| compound | space group | case | method | remark | substitution energy [eV] |
|---|---|---|---|---|---|
| Ca2YPt9 | C2/m | hafnium-on-calcium substitution (HfCa), 1 in every 6 substituted | PET-OMat-S (machine-learned potential) | - | 0.50 |
| ScVCr2O6 | R3 | magnesium-on-chromium substitution (Mg(Cr)) (site 1 of 2), 1 in every 8 substituted | DFT-PBEsol | - | -1.97 |
| Pt5SnSb | P4/mmm | Si substituting for Sb, 1 in 4 | DFT-PBEsol | - | -1.04 |
| Y2Co4GaGe3 | C222 | aluminum-on-germanium substitution (AlGe) (4-fold site), 1 in every 9 substituted | r2SCAN+SOC | - | 0.10 |
| Tl3BO3 (thallium(I) orthoborate) | P6_3/m | silicon-on-boron substitution (SiB), 1 in every 4 substituted | DFT-r2SCAN | - | 1.28 |
| keatite (silicon dioxide) | - | selenium-on-silicon substitution (SeSi) (site 1 of 2), 1 in every 12 substituted | DFT-HSE06 | doubtful: it includes the strain energy of another functional's geometry | 8.73 |
| Cu4In3AlSe8 | P1 | germanium-on-indium substitution (GeIn) (site 3 of 3), 1 in every 6 substituted | DFT-r2SCAN | doubtful | 1.72 |
| Hf3VC4 | Pm-3m | manganese-on-hafnium substitution (Mn(Hf)), 1 in every 12 substituted | PET-OMat-S (machine-learned potential) | - | 3.32 |
| LaTa4O12 | Im-3m | Nb substituting for Ta, 1 in 8 | DFT-PBEsol | - | 0.73 |
| In | I4/mmm | Pt substituting for In, 1 in 32 | DFT-HSE06 | - | -0.70 |
| Zn3SeTe2 | Pmm2 | arsenic-on-tellurium substitution (AsTe) (site 2 of 3), 1 in every 8 substituted | DFT-r2SCAN | - | 1.34 |
| Hf3Zr2S9Se | P3m1 | chlorine-on-sulfur substitution (ClS) (site 7 of 9), 1 in every 27 substituted | r2SCAN+D3(BJ) | - | 0.08 |
| TiPdNi2Ge2 | P4mm | zinc-on-germanium substitution (ZnGe) (next to 4 Ni, 4 Pd and 1 Ti), 1 in every 8 substituted | DFT-PBEsol | - | 0.68 |
| HgZnSTe | P63mc | As substituting for Te, 1 in 8 | DFT-HSE06 | doubtful: it includes the strain energy of another functional's geometry | 1.56 |
| LaNi6Si4 | P-6m2 | gallium-on-silicon substitution (GaSi) (9-fold site), 1 in every 12 substituted | DFT-PBEsol | - | 0.87 |
| Au7In3 | P-3c1 | mercury-on-gold substitution (HgAu) (next to 7 Au and 3 In), 1 in every 42 substituted | vdW-DF3-opt2 | doubtful: it includes the strain energy of another functional's geometry | 0.43 |
| Ti3Ta2Al2C3 | R3m | mercury-on-aluminum substitution (HgAl) (next to 6 Al, 3 Ta and 3 Ti), 1 in every 8 substituted | SevenNet-l3i5 (machine-learned potential) | - | 0.95 |
| CaRh6As4 | P-6m2 | silicon-on-arsenic substitution (SiAs) (9-fold site), 1 in every 12 substituted | MACE-MPA-0 (machine-learned potential) | - | -1.14 |
| La3RuIn | R3c | lead-on-indium substitution (PbIn), 1 in every 6 substituted | PET-OMat-S (machine-learned potential) | - | -0.26 |
| HfTi4NbN6 | Pm | lead-on-titanium substitution (PbTi) (site 4 of 4), 1 in every 8 substituted | PET-MAD-S 1.6 (machine-learned potential) | - | 7.65 |
| La2Pd6B | R-3m | C substituting for B, 1 in 4 | DFT-HSE06 | - | 2.43 |
| Ca2Ru3CoB4 | P-4m2 | Cu substituting for Ru (site 3 of 3), 1 in 12 | PET-OMAD-S (machine-learned potential) | - | 0.39 |
| YPt2B | P3_212 | aluminum-on-platinum substitution (AlPt), 1 in every 18 substituted | SOGGA11 | doubtful | 1.92 |
| Mo3Al8 | C2/m | tungsten-on-molybdenum substitution (WMo) (11-fold site), 1 in every 9 substituted | BLYP | doubtful: it includes the strain energy of another functional's geometry | 0.52 |
| mohite (dicopper tin trisulfide) | - | bismuth-on-sulfur substitution (BiS) (site 3 of 3), 1 in every 18 substituted | DFT-r2SCAN | - | 2.29 |
| Rh5PtAl6 | C2/m | cadmium-on-aluminum substitution (CdAl) (next to 6 Al, 2 Pt and 6 Rh), 1 in every 18 substituted | DFT-PBEsol | - | 1.89 |
| SrMgCu2Si2 | P-3m1 | tin-on-magnesium substitution (SnMg), 1 in every 4 substituted | DFT-HSE06 | - | 1.51 |
| chalcopyrite cadmium germanium phosphide | I-42d | arsenic-on-phosphorus substitution (AsP), 1 in every 16 substituted | DFT-r2SCAN | - | 0.06 |
| NbW3CN3 | Cm | Bi substituting for W (next to 1 C and 5 N), 1 in 9 | r2SCAN-L | doubtful: it includes the strain energy of another functional's geometry | 4.72 |
| γ-magnesium orthogermanate | - | silver-on-magnesium substitution (AgMg), 1 in every 16 substituted | DFT-HSE06 | doubtful: it includes the strain energy of another functional's geometry | 7.42 |
| InGaAsSb | P222_1 | tellurium-on-antimony substitution (TeSb), 1 in every 8 substituted | DFT-PBEsol | - | -0.04 |
| SrAgO2 | C2/m | Hg substituting for Ag (10-fold site), 1 in 6 | SCAN | doubtful: it includes the strain energy of another functional's geometry | 0.27 |